β-PbF2(111), reaction Pb(py)* + 2 F* → Pb vacancy + PbF2(py)(g) (py = pyridine) at a top Pb atom (originally bonded to 7 F), 1.35 nm² cell | ωB97M-V//r2SCAN+rVV10 (remark: not checked against measurements; the vacancy's form may be peculiar to r2SCAN+rVV10) | energy to desorb the etch product: 2.58 eV
4H-SiC [P63mc, No. 186], magnesium-fluorine pair (Mg(Si)–F(i)), 4H polytype, charge -1, on the Si site with 4 C at 1.88 to 1.89 Å, atom: Mg with 1 F at 1.77 Å, 4 C at 2.02 to 2.32 Å and 3 Si at 2.57 to 2.59 Å, part of the defect | HSE06 ΔSCF on r2SCAN geometries (remark: such values missed their lab check, which had only other elements; the frozen core may make Mg's shifts 10 to 20% too large) | Mg 2p core-level shift with respect to Mg_Si in the -2 charge state: 0.94 eV
AlN, gallium-zirconium pair (Ga(Al)–Zr(Al)), charge 0, spin 1/2, about Cs symmetry, nucleus: N with 2 Al at 1.86 Å, 1 Ga at 1.92 Å and 1 Zr at 2.20 Å, 2.2 Å from the atom with the most spin | r2SCAN on HSE06 geometries | e²Qq/h (¹⁴N): 1.03 MHz | atomic spin population (Voronoi partitioning): 0.045 electrons
Al3Cu2 [P-3m1, No. 164], free-standing (0001) slab, 2.99 nm thick,, [1-100] transport at 300 K, 30 atomic layers, two Al-terminated surfaces with an as-cut outer Al–Cu interlayer distance of 0.95 Å | PBEsol on rescaled r2SCAN geometries (remark: not checked against measurements; run without spin, though it may be magnetic) | ballistic conductance per width G/W at -0.2 eV relative to the Fermi level: 21.1 G₀/nm | ballistic conductance per width G/W at -0.1 eV relative to the Fermi level: 21.9 G₀/nm | ballistic conductance per width G/W at +0.1 eV relative to the Fermi level: 21.0 G₀/nm | ballistic conductance per width G/W at +0.2 eV relative to the Fermi level: 20.3 G₀/nm
ZnO in the rock-salt structure with Be occupying 1 of the 16 Zn sites in the cell, space group R3m, zero stress | HSE06 on r2SCAN+rVV10 geometries (remark: not checked against measurements) | calculated band gap: 2.9 eV
α-cristobalite SiO2(101) with a single-silanol density of 4.9 nm⁻², band of the Si-O stretch of OH bonded to Si (mixed with the motion of the slab's own bonds; the higher in wavenumber of 2 such; one mode per cell) at the reacting site after the step O-HfI3* + H2S → O-HfI2(SH)* + HI (earlier: HfI4 binds at O-H and loses I as HI), cell area 1.6 nm² | r2SCAN+rVV10 (remark: such values missed their lab check in r2SCAN+rVV10; the product may have lower forms) | band position (harmonic approximation): 985 1/cm | ν̃_harm with H replaced by ²H: 962 1/cm
antiferrodistortive TiSrO3, ruthenium at the titanium position (Ru(Ti)), charge 0, spin 1, about C1 symmetry, nucleus: O with 1 Ti at 1.89 Å, 1 Ru at 2.00 Å and 3 Sr at 2.68 to 2.78 Å, 2.0 Å from the atom with the most spin | hybrid DFT (HSE06) (remark: some of the distortion may be the host's own) | ¹⁷O HFC principal value Aii (lowest in magnitude): 2.55 MHz | oxygen-17 hyperfine interaction tensor eigenvalue with the middle absolute value: 3.86 MHz | largest-magnitude principal value of the ¹⁷O hyperfine tensor: -5.41 MHz | core-polarization contribution to the ¹⁷O isotropic hyperfine coupling constant: 1.51 MHz
interstitially incorporated C close to where the Al2O3 film meets the 4H-SiC(0001) substrate, 1.0 Å into the amorphous Al2O3 from interface 1, the Si face, (0001), of 4H-SiC against Al2O3, bonded to 1 O + 1 Si at charge +2, bonded to 1 Al + 1 H + 1 O + 1 Si at charge -2, Fermi level at the VBM of 4H-SiC, against graphite | HISS (remark: one site in one model; includes a wider rearrangement of the stack; the defect moves or rebonds away from this site; not converged with the cell's size; not checked against measurements) | E^f (q = -2): 9.98 eV
reactant complex of the gas-phase protolysis Co(Me-amd)2 + HCOOH → Co(Me-amd)(HCOO) + HMe-amd, quartet; HMe-amd: N,N'-dimethylacetamidine, Me-amd: N,N'-dimethylacetamidinate | PW6B95-D3(BJ)//ωB97X-D3(BJ) (remark: not checked against measurements) | relative enthalpy at 298 K (vs. separated reactants): -40.7 kJ mol⁻¹
bare bixbyite In2O3(111), recoil ejection of O from the surface, one run with a 7.03 eV kick on the outermost O, 3-fold O-In bonded to the surface, 25° from the outward normal at a random open azimuth, 1.78 nm² surface cell at 0 K | r2SCAN molecular dynamics | displacement of O along the outward surface normal after 7.05 fs: 0.57 Å | displacement of O along the outward surface normal after 14.23 fs: 1.04 Å | displacement of O along the outward surface normal after 25.15 fs: 1.56 Å | displacement of O along the outward surface normal after 38.99 fs: 2.05 Å | displacement of O along the outward surface normal after 58.45 fs: 2.54 Å
Y2Si2O7 in the amorphous state, one He atom, energetically preferred site in one glass model, centered 2.54 Å from the nearest atom of the unperturbed network, closest approach He–Y at 2.54 Å | r2SCAN+rVV10 (remark: not checked against measurements; a learned potential made the glass) | dissolution energy (referenced to the free gas, negative if favorable): 0.04 eV | zero-point energy correction to the solution energy: 0.04 eV
Ti(CH3)3I···Al(CH3)2I product complex formed by gas-phase ligand exchange between Ti(CH3)2I2 and Al(CH3)3, in the singlet electronic state | ωB97X-D3(BJ) | Al–I distance (bond formed in the reaction): 2.62 Å | Al-I Mayer bond order (bond formed by the reaction): 0.64
non-crystalline In–Ga–Zn oxide with [In]:[Ga]:[Zn] = 5:1:3, In atom (bonded to 5 O; 3.27 Å from the defect) at interstitial H (charge -1; as a hydroxyl; nearest metals In at 2.3 Å, Zn at 2.5 Å, In at 2.5 Å, In at 2.7 Å and Zn at 3.0 Å) | HSE06 on r2SCAN geometries (remark: such values missed their lab check, which had only other elements; a learned potential made the glass; metals trap two of the electrons, and in HSE06 such forms are almost never as stable as charge +1; includes a lasting rearrangement of the glass) | ¹¹⁵In C_Q: -212 MHz
the product complex of the gas-phase ligand exchange InH2(CH3) + AlH3 → InH3 + AlH2(CH3), singlet | ωB97X-D3(BJ) | length of the In–C bond that is cleaved in the reaction: 4.02 Å | Mayer bond order of the In–C bond broken in the reaction: 0.00 | length of the Al–H bond that is cleaved in the reaction: 3.74 Å | Mayer bond order of the Al–H bond broken in the reaction: 0.00 | In–H distance (bond formed in the reaction): 1.70 Å | In-H Mayer bond order (bond formed by the reaction): 0.96
BAs [F-43m, No. 216], under uniaxial tension along [221], all other stress components relaxed | DFT (r2SCAN) (remark: on a k-mesh that may miss the band edges) | calculated band gap at 0% tensile strain: 1.37 eV | calculated band gap at 1% tensile strain: 1.28 eV | calculated band gap at 2.5% tensile strain: 1.14 eV | calculated band gap at 5% tensile strain: 0.86 eV | calculated band gap at 7.5% tensile strain: 0.57 eV | calculated band gap at 10% tensile strain: 0.34 eV
H-covered Ge(110) with one adatom bound to each topmost Ge, etch step (*Ge)(*GeH)2Ge(CH3) + HCl(g) → (*Ge)(*GeH)GeCl(CH3) + *GeH2 (HCl breaking the Ge-Ge chain bond), 1.36 nm² surface cell | HSE06-D3(BJ)//r2SCAN+rVV10 (remark: not checked against measurements) | adsorption energy E_ads before reaction (negative = exothermic): -0.17 eV | E(product) − E(separated reactants): 1.41 eV | reaction energy from separated reactants to product at the most favorable site found: 0.98 eV